Within DFT (PBEsol), the (010) surface of Sc3AlN4 in C2/m (6.2 Å film) is found to have an electron affinity of 2.56 eV.